Simulation summary

| Crystal | Symmetry | System | Functional | Remark | Result |
|---|---|---|---|---|---|
| amorphous InGaZnO$_4$ surface at a coverage of 6.9 OH per nm² | - | Cl atom (bonded to Hf; accepting an H bond from O; Cl-Hf 2.43 Å) of intact adsorbed HfCl4, adsorbed at an areal density of 0.86/nm² | r2SCAN+rVV10 | one small patch, and a learned potential made the glass; the surface is metastable, as it has a lower form; a bond of the surface opens | d(H···A) of the H-bond accepted from O 2.43 Å; height z (z = 0 at the top heavy atom of the adsorbate-free surface) 1.7 Å |
| surface reaction CH$_3$N(CH)CCHN(CH$_2$)CH$_2$* → CH$_3$N(C)CCHN(CH$_2$)CH$_2$* + H* on the Ni-terminated δ-Ni$_2$Si(100) surface (axes b < a < c) | - | - | harmonic transition-state theory on r2SCAN+rVV10//rev-vdW-DF2 | the same calculation in rev-vdW-DF2 missed its lab check on barriers | log10 of the forward rate constant in s⁻¹ at 200 °C 5.9; log10 of the forward rate constant in s⁻¹ at 300 °C 7.2; log10 of the forward rate constant in s⁻¹ at 400 °C 8.1; log10 of the backward rate constant in site⁻¹ s⁻¹ at 300 °C and unit coverages 10.0 |
| Sc(MeCp)3 adsorbed on α-cristobalite SiO2(101) with 4.9 single silanols per nm² | - | coverage 0.61 per nm², intact | rev-vdW-DF2//r2SCAN+rVV10 | the same calculation in r2SCAN+rVV10 missed its lab check; partly dissociated, with a bond stretched by over 18% | adsorption energy, negative when adsorption is favourable -0.98 eV |
| Sc + Cl⁻ dissociation channel of gas-phase ScCl⁻ | - | - | ωB97M-V//ωB97X-D3(BJ) | not checked against measurements | reaction energy for dissociation at 0 K 2.03 eV |
| gaseous MoF4(NH2) | - | name: amidotetrafluoromolybdenum | ωB97M-V//ωB97X-D3(BJ) | - | Mo 4d character of the excess-electron orbital in the relaxed anion 70 %; F 2p character of the excess-electron orbital in the relaxed anion 24 %; proportion of the added electron's orbital lying outside the occupied shells of the free atoms at the optimized anion geometry 6 %; rms radius of the anion orbital holding the extra electron after geometry relaxation 1.3 Å |
| bare TiN(100) surface | - | reaction [C4H7O]* + Ru(chd)(CO)3 → [C4H7O]Ru(chd)(CO)2* + CO (Ru(chd)(CO)3 = tricarbonyl(1,3-cyclohexadiene)ruthenium) at a full inhibitor layer of butanal (bound by butanal → C4H7O* + ½ H2; 5.6 per nm²), less one molecule per cell,, 1.78 nm² supercell, gas pressure 10 Pa | transition-state theory on r2SCAN+rVV10 | not checked against measurements; its electronic state is in doubt; with estimated vibrations | log10 of the net turnover frequency in s⁻¹ at 150 °C, neglecting competing reactions -25.4; log10 of the net turnover frequency in s⁻¹ at 250 °C, neglecting competing reactions -21.1; log10 of the net turnover frequency in s⁻¹ at 350 °C, neglecting competing reactions -18.2 |
| ruthenium metal | P6$_3$/mmc | free-standing 0.21 nm thick (0001) film, 1 atom thick, at 300 K, current in the [11$\bar{2}$0] direction | r²SCAN | not checked against measurements; magnetic here, unlike the bulk, perhaps spuriously | Sharvin conductance per width G$_{Sh}$/W at a Fermi-level offset of -0.2 eV 8.04 G₀/nm; Sharvin conductance per width G$_{Sh}$/W at a Fermi-level offset of -0.1 eV 8.13 G₀/nm; Sharvin conductance per width G$_{Sh}$/W at a Fermi-level offset of +0.1 eV 8.24 G₀/nm; Sharvin conductance per width G$_{Sh}$/W at a Fermi-level offset of +0.2 eV 8.27 G₀/nm |
| m-HfO$_2$($\bar{1}$11) fluorinated to 18.3 F per nm² | - | ligand transfer F* + SiCl4 → Cl* + SiFCl3, which hands Cl to a top Hf atom (originally bonded to 5 F and 3 O; already with 2 Cl in place of as many F; already 2.8 Å from its original site), 1.31 nm^2 surface supercell | RPBE//r2SCAN+rVV10 | not checked against measurements; other bonds change too; the starting surface has a lower form; the surface is metastable, as it has a lower form | overall reaction energy, separated reactants to separated products 0.14 eV; energy to desorb the gaseous product -0.21 eV |
| silicon | Fd$\bar{3}$m | Te on Si's site at the intrinsic stacking fault on (111), net charge 0 e | r2SCAN (VASP) | - | Bader charge on Te at the site closest to the fault plane -0.5 e; closest tellurium–silicon contact at the position nearest the plane of the fault 2.659 Å; off-center displacement of Te at the site closest to the fault plane 0.02 Å; Q$_{Bader}$(Te), far from the fault -0.5 e; distance from Te to its nearest Si neighbor in the bulk-like region far from the fault 2.659 Å; distance of the Te atom from its ideal site in the bulk-like region far from the fault 0.00 Å |
| V_O in amorphous In-Ga-O (In:Ga = 3:1 at. ratio) | - | O environment 2In + 2Ga, 4-site mean | HSE06 | a learned potential made the glass; not checked against measurements | E$_a$,min (single vacancy hop, q = +2) 0.38 eV |
| amorphous Si3N4 with 4.3 NH2 and 4.3 NH per nm² | - | bis(ethylcyclopentadienyl)ruthenium adsorbed on a full inhibitor layer of benzotriazole (bound by benzotriazole + NH2* → C6H4N3* + NH3; 3.4 per nm²), less one molecule per cell,, 1.16 nm² cell, gas at 10 Pa | transition-state theory on ωB97M-V//r2SCAN+rVV10 | not checked against measurements; one patch of a glass that a learned potential made; the slab has a lower form; with estimated vibrations | log10 of the equilibrium site occupancy (fraction of sites) by the intact molecule at 250 °C, neglecting reactions -2.3 |
| an isolated pair of neutral Be and Ca atoms | - | lowest electronic state found | scalar-relativistic r2SCAN | - | highest occupied molecular orbital energy at a separation of 0.3 Å -3.44 eV; highest occupied molecular orbital energy at a separation of 0.35 Å -2.33 eV; highest occupied molecular orbital energy at a separation of 0.4 Å -2.40 eV; highest occupied molecular orbital energy at a separation of 0.45 Å -3.57 eV; highest occupied molecular orbital energy at a separation of 0.5 Å -3.47 eV; highest occupied molecular orbital energy at a separation of 0.6 Å -4.09 eV |
| MoOCl$_3$ on Mo(110) | - | - | detailed balance with unit sticking on r2SCAN+rVV10//rev-vdW-DF2 | the same calculation in rev-vdW-DF2 missed its lab check on binding energies; some starts fell apart, so it may be short-lived | log10(k$_d$/s⁻¹) for desorption at 200 °C -41.9; log10(k$_d$/s⁻¹) for desorption at 300 °C -31.3; log10(k$_d$/s⁻¹) for desorption at 400 °C -23.8 |
| SiH3F adsorbed on Si-terminated TaSi2(10-12) | - | - | rev-vdW-DF2 | some starts fell apart, so it may be short-lived | ΔZPE_ads 0 eV; net QTAIM charge on the adsorbate -0.60 e; ΔΦ upon adsorption (1 adsorbate per 1.53 nm²) 0.03 eV; top harmonic vibrational frequency of the adsorbed species 2141 cm⁻¹ |
| monoclinic ZrO$_2$($\bar{1}$11), hydroxylated (4.5 bridging OH per nm²) | - | reaction C4H9S* → C4H8 + S* + H* at a full inhibitor layer of butanethiol (bound by BuSH + OH* → C4H9S* + H2O; 3.0 per nm²), simulation cell cross-section 1.33 nm² | r2SCAN+rVV10 | - | d(H–O) of the new bond in the product 0.97 Å |
| O vacancy near the interface of SiO$_2$ on polar GaN surfaces | - | interface 2, GaN (000$\bar{1}$) (N face)/amorphous SiO$_2$, d = 5.9 Å into the SiO$_2$, site bonded to 2 Si atoms | HSE06 | one site in one model; includes a wider rearrangement of the stack; not converged with the cell's size; this method missed its lab check; includes rebonding | mass-weighted structural difference between the equilibrium geometries in charge states +2 and 0 26.2 amu^½ Å |